DFT results

| crystal | case | method | remark | result |
|---|---|---|---|---|
| amorphous InGaZnO4 (cooled at 3 K/ps) | O atom (neighbours Ga at 1.81 Å (which has 4 O), In at 2.13 Å (6 O), In at 2.20 Å (5 O), In at 2.63 Å (5 O); 2.5 Å from the defect) at an O vacancy (charge 0; the missing O was bonded to 2 In and 1 Ga; nearest metals Ga at 1.5 Å, In at 1.8 Å, In at 2.4 Å, Zn at 3.2 Å and Zn at 3.2 Å), 1 eV broadening, energy scale calibrated to ZnO's measured peak | LAK with a full core hole on r2SCAN geometries | such values missed their lab check; a learned potential made the glass | onset of the O K-edge absorption (where the cross-section reaches 0.25 Mb) 531.76 eV; centroid of the O K-edge absorption (over 528 to 548 eV) 538.62 eV; peak energy of the O K-edge absorption (1st of 3 peaks) 533.4 eV; peak energy of the O K-edge absorption (2nd of 3 peaks) 540.7 eV; peak energy of the O K-edge absorption (3rd of 3 peaks) 547.0 eV |
| non-crystalline In–Ga–Zn oxide with [In]:[Ga]:[Zn] = 3:2:1 | O atom (of those within 4 Å) whose 1s level changes most at an O vacancy (charge +2) | LAK with a full core hole on r2SCAN geometries | such values missed their lab check; a learned potential made the glass; some sites aren't minima in HSE06; some sites include a lasting rearrangement of the glass | onset of the O K-edge absorption (where the cross-section reaches 0.25 Mb, with 1 eV broadening, calibrated to ZnO's measured peak, mean over the 3 sites where it's bonded to 3 In) 530.67 eV; onset of the O K-edge absorption (where the cross-section reaches 0.25 Mb, with 1 eV broadening, calibrated to ZnO's measured peak, mean over the 4 sites where it's bonded to 3 In and 1 Ga) 531.86 eV; onset of the O K-edge absorption (where the cross-section reaches 0.25 Mb, with 1 eV broadening, calibrated to ZnO's measured peak, mean over the 3 sites where it's bonded to 4 In) 531.04 eV; onset of the O K-edge absorption (where the cross-section reaches 0.25 Mb, with 1 eV broadening, calibrated to ZnO's measured peak, mean over the 3 sites where it's bonded to 1 In and 2 Ga) 532.32 eV; onset of the O K-edge absorption (where the cross-section reaches 0.25 Mb, with 1 eV broadening, calibrated to ZnO's measured peak, mean over the 5 sites where it's bonded to 1 In, 1 Ga and 1 Zn) 531.82 eV; onset of the O K-edge absorption (where the cross-section reaches 0.25 Mb, with 1 eV broadening, calibrated to ZnO's measured peak, mean over the 3 sites where it's bonded to 1 In, 1 Ga and 2 Zn) 531.96 eV |
| amorphous gallium zinc oxide with an atomic Ga:Zn ratio of 1:5 | O atom (neighbours Ga at 1.80 Å (which has 4 O), Ga at 1.82 Å (4 O), Zn at 1.96 Å (4 O)), pristine, quenched model 1, 1 eV broadening, energies calibrated against the measured ZnO peak | r2SCAN with a full core hole | such values missed their lab check; a learned potential made the glass | onset of the O K-edge absorption (where the cross-section reaches 0.25 Mb) 532.82 eV; centroid of the O K-edge absorption (over 528 to 548 eV) 538.76 eV; peak energy of the O K-edge absorption (the only peak) 537.5 eV |
| amorphous Ga-Zn oxide (Ga:Zn = 1:2) | O atom (of a hydroxyl; neighbours Ga at 1.88 Å (which has 4 O), Zn at 1.98 Å (4 O), Zn at 2.24 Å (5 O); H at 1.003 Å; 1.0 Å from the defect) at interstitial H (charge +1; as a hydroxyl; nearest metals Ga at 2.4 Å, Zn at 2.5 Å, Zn at 2.5 Å, Zn at 2.6 Å and Zn at 2.8 Å), 1 eV broadening, energy scale calibrated to ZnO's measured peak | LAK with a full core hole on r2SCAN geometries | such values missed their lab check; a learned potential made the glass; includes a lasting rearrangement of the glass | onset of the O K-edge absorption (where the cross-section reaches 0.25 Mb) 534.32 eV; centroid of the O K-edge absorption (over 528 to 548 eV) 539.63 eV; peak energy of the O K-edge absorption (1st of 2 peaks) 536.8 eV; peak energy of the O K-edge absorption (2nd of 2 peaks) 539.6 eV |
| amorphous In-Ga oxide (In:Ga = 1:2) | O atom (neighbours Ga at 1.91 Å (which has 4 O), Ga at 1.95 Å (4 O), In at 2.15 Å (5 O); 1.7 Å from the defect) at an O vacancy (charge +2; the missing O was bonded to 1 In and 2 Ga; nearest metals Ga at 1.8 Å, In at 2.1 Å, Ga at 2.6 Å, Ga at 3.2 Å and In at 3.3 Å), 1 eV broadening, energy scale calibrated to ZnO's measured peak | r2SCAN with a full core hole | such values missed their lab check; a learned potential made the glass; includes a lasting rearrangement of the glass | onset of the O K-edge absorption (where the cross-section reaches 0.25 Mb) 532.11 eV; centroid of the O K-edge absorption (over 528 to 548 eV) 538.48 eV; peak energy of the O K-edge absorption (1st of 3 peaks) 533.3 eV; peak energy of the O K-edge absorption (2nd of 3 peaks) 537.2 eV; peak energy of the O K-edge absorption (3rd of 3 peaks) 543.2 eV |
| amorphous indium zinc oxide with an atomic In:Zn ratio of 2:1 | O atom (neighbours In at 2.10 Å (which has 5 O), In at 2.15 Å (3 O), In at 2.20 Å (6 O); 3.15 Å from the defect) at an O vacancy (charge 0; the missing O was bonded to 3 In; nearest metals In at 1.6 Å, In at 2.0 Å, In at 2.4 Å, Zn at 3.1 Å and In at 3.5 Å), 1 eV line broadening, absolute energy scale set by the measured peak of ZnO | r2SCAN with a full core hole | such values missed their lab check; a learned potential made the glass | onset of the O K-edge absorption (where the cross-section reaches 0.25 Mb) 530.90 eV; centroid of the O K-edge absorption (over 528 to 548 eV) 537.99 eV; peak energy of the O K-edge absorption (1st of 3 peaks) 532.6 eV; peak energy of the O K-edge absorption (2nd of 3 peaks) 537.2 eV; peak energy of the O K-edge absorption (3rd of 3 peaks) 542.4 eV |
| amorphous indium zinc oxide with an atomic In:Zn ratio of 1:5 | O atom (neighbours Zn at 1.88 Å (which has 4 O), Zn at 1.90 Å (4 O), Zn at 1.94 Å (4 O)), pristine, quenched model 6, 1 eV broadening, energies calibrated against the measured ZnO peak | LAK with a full core hole on r2SCAN geometries | such values missed their lab check; a learned potential made the glass | onset of the O K-edge absorption (where the cross-section reaches 0.25 Mb) 531.40 eV; centroid of the O K-edge absorption (over 528 to 548 eV) 538.43 eV; peak energy of the O K-edge absorption (1st of 3 peaks) 534.6 eV; peak energy of the O K-edge absorption (2nd of 3 peaks) 537.7 eV; peak energy of the O K-edge absorption (3rd of 3 peaks) 540.2 eV |
| non-crystalline In–Ga–Zn oxide with [In]:[Ga]:[Zn] = 1:4:1 | O atom (neighbours Ga at 1.84 Å (which has 4 O), Ga at 1.87 Å (4 O), Ga at 2.04 Å (6 O)), pristine, quenched model 3, 1 eV broadening, energies calibrated against the measured ZnO peak | r2SCAN with half a core hole | such values missed their lab check; a learned potential made the glass | onset of the O K-edge absorption (where the cross-section reaches 0.25 Mb) 532.64 eV; centroid of the O K-edge absorption (over 528 to 548 eV) 539.28 eV; peak energy of the O K-edge absorption (1st of 2 peaks) 536.2 eV; peak energy of the O K-edge absorption (2nd of 2 peaks) 540.8 eV |